Formula, Space group, Method, Remark, Result
CoAuSn4, P4/mmm, hybrid DFT (HSE06), doubtful: it includes the strain energy of another functional's geometry, formation energy per atom 0.06 eV per atom
Zr8Sn3Ge, P422, DFT (r2SCAN), -, calculated energy band gap 0.00 eV
CsLiZrF6, P312, r2SCAN+D3(BJ)-ATM, -, "wavenumber of the lowest-lying optical phonon at the Brillouin zone centre (negative if imaginary) 49.39 cm^-1; relative permittivity εr (electronic contribution, averaged over directions) 2.004; isotropically averaged refractive index n(λ → ∞) 1.416; double refraction (ne − no) -0.001"
VRe2, I4/mmm, BEEF-vdW, -, electronic DOS in a window of about ±0.2 eV centered on the Fermi energy 0.763 states/eV per atom; mean Fermi speed 5.615 10⁵ m/s